MgGaF$_{6}$ in Fm$\bar{3}$m by r2SCAN → σ$_{abs}$/V for a small spherical nanoparticle in water at λ = 400–700 nm 0.74 μm²/μm³, σ$_{abs}$/V for a small spherical nanoparticle in water at λ = 700–1350 nm 8.6 μm²/μm³
Ta$_{2}$V$_{3}$Ge in P6$_{3}$/mmc by r2SCAN → σ$_{abs}$/V for a small spherical nanoparticle in water at λ = 400–700 nm 12 μm²/μm³, σ$_{abs}$/V for a small spherical nanoparticle in water at λ = 700–1350 nm 3.9 μm²/μm³